Simulation summary

- copper indium gallium oxide Cu<sub>2</sub>InGaO<sub>4</sub> in P-3m1: DFT-HSE06 calculated E<sub>g</sub>^dir 3.02 eV, mass per unit volume 6.32 g cm⁻³, decomposition energy ΔE<sub>d</sub> (compound minus competing phases) 53 meV per atom
- yttrium gallium oxide Y<sub>4</sub>Ga<sub>2</sub>O<sub>9</sub> in P2<sub>1</sub>/c: DFT-HSE06 calculated E<sub>g</sub>^dir 5.35 eV, calculated band gap with SOC 5.35 eV
- Sr4MoO6 in R-3c: DFT-HSE06 calculated E<sub>g</sub>^dir 1.81 eV
- calcium titanium nitride Ca<sub>4</sub>TiN<sub>4</sub> in P-1: DFT-HSE06 calculated E<sub>g</sub>^dir 2.63 eV, mass per unit volume 3.12 g cm⁻³, decomposition energy ΔE<sub>d</sub> (compound minus competing phases) -52 meV per atom
- lanthanum zinc oxide La<sub>2</sub>ZnO<sub>4</sub> in Cmce: r2SCANh calculated E<sub>g</sub>^dir 2.91 eV, calculated band gap with SOC 2.91 eV, mass per unit volume 6.92 g cm⁻³, decomposition energy ΔE<sub>d</sub> (compound minus competing phases) 56 meV per atom
- PtSnSe in P213: DFT-HSE06 calculated E<sub>g</sub>^dir 1.12 eV
- sodium manganese tin sulfide Na<sub>2</sub>MnSnS<sub>4</sub> in P2/m: DFT-HSE06 calculated E<sub>g</sub>^dir 0.89 eV; vs experiment: NaSn0.5Mn0.5S2 (alloy, trigonal, R-3m): band gap 0.7 eV
- B<sub>2</sub>O<sub>6</sub>PbTi in R-3: DFT-HSE06 calculated E<sub>g</sub>^dir 4.05 eV
- Ge<sub>2</sub>O<sub>6</sub>Sn in P4<sub>2</sub>/mnm: DFT-HSE06 calculated E<sub>g</sub>^dir 3.30 eV, mass per unit volume 6.54 g cm⁻³, decomposition energy ΔE<sub>d</sub> (compound minus competing phases) 36 meV per atom
- cadmium indium sulfide Cd<sub>3</sub>In<sub>2</sub>S<sub>6</sub> in R3: DFT-HSE06 calculated E<sub>g</sub>^dir 2.28 eV
- HN<sub>3</sub>Th<sub>2</sub> in P3m1: DFT-HSE06 calculated E<sub>g</sub>^dir 2.50 eV, calculated band gap with SOC 2.37 eV, mass per unit volume 9.92 g cm⁻³, decomposition energy ΔE<sub>d</sub> (compound minus competing phases) 33 meV per atom; vs experiment: HN3Th2 (monoclinic): density 9.76 g/cm³ (powder, X-ray density)
- CaGe3Se4 in Pm: DFT-HSE06 calculated E<sub>g</sub>^dir 0.92 eV